[HSE06] Hg₂Mn₂MgTe₅ (space group Cm), in the MgCd₂Hg₂Te₅ lattice: largest local magnetic moment (spin contribution) = 4.528 μB